{"compound": "In2Al5Sb7", "space_group": "#119", "system": "neutral missing indium atom (V_In), calculated in a cell of 28 atoms", "method": "r2SCAN", "remark": "doubtful", "net spin magnetization integrated over the cell [μ_B]": 0.906}
{"compound": "Ti2Ge", "space_group": "I4/mmm", "system": "(001) surface, 7.1 Å film", "method": "HISS", "vacuum work function [eV]": 3.55}
{"compound": "Ba2Zn", "space_group": "#140", "method": "HSE06", "theoretical band-gap energy [eV]": 0.00}
{"compound": "HfTaNbC3", "space_group": "#156", "method": "HSE06", "density of states within about 0.4 eV of the Fermi energy [states/eV per atom]": 0.330}
{"compound": "MgTiNi4", "space_group": "#216", "system": "neutral missing magnesium atom (V_Mg), 24-atom cell, μi = μi(pure element)", "method": "r2SCAN", "defect formation energy [eV]": 2.02}
{"compound": "SrCr2As2", "space_group": "#139", "system": "neutral chromium self-interstitial (Cr_i), 25-atom cell, μi = μi(pure element)", "method": "PBEsol", "remark": "not the ground state; doubtful", "defect formation energy [eV]": 2.07}
{"compound": "SrCaPtAl", "space_group": "R3m", "method": "r2SCAN+SOC", "density of states within about 0.2 eV of the Fermi energy [states/eV per atom]": 0.736, "average electron speed at the Fermi level [10⁵ m/s]": 4.369}
{"compound": "MnFe2Al", "space_group": "Fm-3m", "system": "Ag substituting for Al, 1 in 8", "method": "r2SCAN", "remark": "not the ground state", "density of states within about 0.4 eV of the Fermi energy [states/eV per atom]": 0.949, "spin polarization near the Fermi level [%]": -49.44, "net spin magnetization integrated over the cell [μ_B]": 63.62, "largest on-site spin moment [μ_B]": 2.934}